RuTe2 [Pa-3], neutral Ru vacancy, 24-atom cell / r²SCAN / average outward displacement of the defect's nearest neighbors: 0.038 Å / max. displacement of host atoms: 0.049 Å
ScInAlN3 [P3m1], neutral indium-on-aluminum antisite (InAl), 24 atoms per supercell / LDA / average outward displacement of the defect's nearest neighbors: 0.102 Å / max. displacement of host atoms: 0.104 Å
WMoC [P21212], neutral vacancy on the tungsten sublattice (VW), 24 atoms per supercell / r²SCAN / average outward displacement of the defect's nearest neighbors: -0.056 Å / max. displacement of host atoms: 0.121 Å
WMoS3Se [R3m], neutral tungsten-on-selenium antisite (WSe), 24 atoms per supercell / rev-vdW-DF2 / average outward displacement of the defect's nearest neighbors: -0.086 Å / max. displacement of host atoms: 0.091 Å
WRuIr2O8 [Cmmm], neutral vacancy on the iridium sublattice (VIr), 24 atoms per supercell / PBE / average outward displacement of the defect's nearest neighbors: 0.173 Å / max. displacement of host atoms: 0.245 Å
Ir2PtNiSi4 [Pm], neutral vacancy on the platinum sublattice (VPt), 32 atoms per supercell / PBE / average outward displacement of the defect's nearest neighbors: -0.066 Å / max. displacement of host atoms: 0.170 Å
rhombohedral BiFeO3, neutral bismuth-on-iron antisite (BiFe), 30 atoms per supercell / r²SCAN / average outward displacement of the defect's nearest neighbors: 0.238 Å / max. displacement of host atoms: 0.312 Å
In4Al2As5Sb [Cm], neutral indium-on-aluminum antisite (InAl) (next to 4 As), 36 atoms per supercell / r²SCAN / average outward displacement of the defect's nearest neighbors: 0.144 Å / max. displacement of host atoms: 0.156 Å
spinel ZnGa2O4 [Fd-3m], neutral Zn vacancy, 28-atom cell / PBEsol / average outward displacement of the defect's nearest neighbors: 0.106 Å / max. displacement of host atoms: 0.110 Å
Ga2Al3 [Immm], neutral aluminum-on-gallium antisite (AlGa), 35 atoms per supercell / PBEsol / average outward displacement of the defect's nearest neighbors: -0.011 Å / max. displacement of host atoms: 0.021 Å
Mo3SnS8 [P-6m2], neutral vacancy on the sulfur sublattice (VS) (site 1 of 4), 36 atoms per supercell / r2SCAN+D3(BJ) / average outward displacement of the defect's nearest neighbors: 0.026 Å / max. displacement of host atoms: 0.135 Å
CdSnO3 [C2/m], neutral tin-on-cadmium antisite (SnCd), 30 atoms per supercell / PBEsol / average outward displacement of the defect's nearest neighbors: -0.049 Å / max. displacement of host atoms: 0.115 Å